First-principles data

* Cs2Rb2Au2HCl in P2/m, no. 10: HISS V/N 41.0 Å³/atom